monoclinic HfO2 (space group No. 14), tungsten-barium pair (WHf–BaHf), charge -2, spin 1, about C1 symmetry, nucleus: O with 2 Hf at 2.05 to 2.07 Å and 1 W at 2.08 Å, 2.08 Å from the atom with the most spin | DFT-HSE06 | isotropic ¹⁷O hyperfine constant A_iso 2.78 MHz | ¹⁷O dipolar hyperfine coupling T (A∥ = a_iso + 2T) 2.24 MHz | ¹⁷O quadrupolar coupling constant CQ -3.19 MHz | asymmetry of the EFG tensor 0.56 | net spin within the atom's Voronoi cell 0.070 electrons | s-orbital spin population in the atom's PAW sphere -0.001 electrons